Simulation summary

formula  symmetry  system  method  remark  result
Na3AuO  Pm-3m, #221  -  TASK  -  CBM effective mass 0.36 m_e
Ti3V2CrN6  C2/m, #12  -  SevenNet-0 (machine-learned potential)  -  atomic volume 9 Å3/atom
Be2SSe  P-4m2, #115  1.5 GPa  r2SCAN  without LO-TO splitting  highest optical phonon frequency at Γ 642 cm-1
SrNiSiN  P4/nmm  on the lattice of SrNiGeN  HSEsol+SOC  -  calculated electronic band gap 0.0 eV
Sn3Pb5O12  P1, #1  -  r²SCAN+rVV10  -  Pb2O3–Sn2O3 mixing energy (P21/c endmembers as reference) -75.12 meV per atom
CdAlSbSe  R3m, #160  biaxially strained by -3% in the (0001) plane  r2SCAN  -  calculated direct gap E_g,dir 0.778 eV
NiNbTe  P3m1, #156  -  RPA@r²SCAN  doubtful: it includes the strain energy of another functional's geometry  formation energy from the elements 0.1 eV per atom
MgAg2In  Fm-3m, #225  -  PBEsol  -  atomic volume 18 Å3/atom
InGa2AlAs4  Pmm2, #25  biaxially strained by +0.8% in the (001) plane  PET-OMAD-S (machine-learned potential)  -  lowest zone-center optical phonon frequency (negative if imaginary) 49.65 cm-1
RuCu2Ag  F-43m  -  HSE06  -  net magnetization 0.5 Bohr magnetons per atom
Li2CoSnO4  P2/m, #10  -  PBEsol  -  net magnetization 0.4 Bohr magnetons per atom
YScIn2N4  P2/m, #10  biaxially strained by +2.4% in the (001) plane  r2SCAN  -  atomic volume 13 Å3/atom